When Li2BaP2 (Fmmm, orthorhombic) is calculated with r²SCAN, the bulk modulus B is 47 GPa.